[r²SCAN] β-Si3N4: second-order elastic constant C33 = 570.4 GPa, second-order elastic constant C44 = 109.5 GPa, Poisson's ratio from the Hill-averaged bulk and shear moduli = 0.280, theoretical Vickers hardness (Hv, empirical model) = 19.84 GPa, longitudinal sound velocity vl (polycrystalline) = 11.59 km s⁻¹, transverse elastic wave velocity in the polycrystal = 6.407 km s⁻¹; vs experiment: C33 600 GPa (β, whiskers), C44 124 GPa (β, whiskers), Poisson's ratio 0.28 (ceramic, hot-pressed, 97% Si3N4 with additives), Vickers hardness 1530 kgf/mm² (β, ceramic, hot-pressed at 2023 K, grain size 0.63 um), longitudinal speed of sound 10600 m/s (β, ceramic, sintered, acicular grains in fine-grained matrix); Si3N4 (phase not stated): transverse speed of sound 6204 m/s (ceramic)
[GGA-PBEsol] cadmoselite (CdSe): second-order elastic constant C33 = 83.78 GPa, second-order elastic constant C44 = 13.03 GPa, Poisson's ratio from the Hill-averaged bulk and shear moduli = 0.369, longitudinal sound velocity vl (polycrystalline) = 3.588 km s⁻¹, transverse elastic wave velocity in the polycrystal = 1.635 km s⁻¹, elastic Debye temperature θD = 180.6 K; vs experiment: C33 83.55 GPa (hexagonal, single crystal, 298 K), C44 13.17 GPa (single crystal, 298 K), Poisson's ratio 0.37, longitudinal speed of sound 3.57 km/s (single crystal, low temperature, resonant Brillouin scattering), transverse speed of sound 1.54 km/s (single crystal, 300 K, piezoelectrically active shear mode), Debye temperature 181 K
[r2SCAN+D3(BJ)] PtHfS4 (P3m1), on the lattice of HfSnS4: second-order elastic constant C33 = 10.15 GPa, second-order elastic constant C44 = 4.98 GPa, Poisson's ratio from the Hill-averaged bulk and shear moduli = 0.180
[GGA-PBEsol] AlCdS2F (P4/mmm): second-order elastic constant C33 = 239.6 GPa, second-order elastic constant C44 = 26.84 GPa
[GGA-PBE] ordered Mg0.25Zn0.75O (R-3m): second-order elastic constant C33 = 287.6 GPa, second-order elastic constant C44 = 56.17 GPa
[r²SCAN] InGa2N3 (P-3m1): second-order elastic constant C33 = 477.8 GPa, second-order elastic constant C44 = 119.8 GPa, Poisson's ratio from the Hill-averaged bulk and shear moduli = 0.258, longitudinal sound velocity vl (polycrystalline) = 7.021 km s⁻¹, transverse elastic wave velocity in the polycrystal = 4.010 km s⁻¹, elastic Debye temperature θD = 606.9 K
[GGA-PBEsol] AlGa2N3 (P63mc): second-order elastic constant C33 = 380.6 GPa, second-order elastic constant C44 = 95.08 GPa
[AM05] GaBP2 (P-4m2): second-order elastic constant C33 = 224.8 GPa, second-order elastic constant C44 = 100.6 GPa, Poisson's ratio from the Hill-averaged bulk and shear moduli = 0.206, theoretical Vickers hardness (Hv, empirical model) = 12.74 GPa, longitudinal sound velocity vl (polycrystalline) = 7.776 km s⁻¹, transverse elastic wave velocity in the polycrystal = 4.733 km s⁻¹
[GGA-PBEsol] hR6-CaSi2: second-order elastic constant C33 = 91.49 GPa, second-order elastic constant C44 = 46.82 GPa, Poisson's ratio from the Hill-averaged bulk and shear moduli = 0.249, longitudinal sound velocity vl (polycrystalline) = 6.886 km s⁻¹, transverse elastic wave velocity in the polycrystal = 3.978 km s⁻¹, elastic Debye temperature θD = 474.1 K
[GGA-PBEsol] LaBiO3 (R3c), at 5 GPa: second-order elastic constant C33 = 89.82 GPa, second-order elastic constant C44 = 24.26 GPa, Poisson's ratio from the Hill-averaged bulk and shear moduli = 0.386, longitudinal sound velocity vl (polycrystalline) = 3.951 km s⁻¹, transverse elastic wave velocity in the polycrystal = 1.701 km s⁻¹, elastic Debye temperature θD = 229.5 K
[GGA-PBE] WSO6 (P4/mmm): second-order elastic constant C33 = 431.3 GPa, second-order elastic constant C44 = 84.93 GPa
[r²SCAN] NbHfN2 (P4/mmm): second-order elastic constant C33 = 602.6 GPa, second-order elastic constant C44 = 106.8 GPa, Poisson's ratio from the Hill-averaged bulk and shear moduli = 0.294, longitudinal sound velocity vl (polycrystalline) = 6.705 km s⁻¹, transverse elastic wave velocity in the polycrystal = 3.624 km s⁻¹, elastic Debye temperature θD = 537.5 K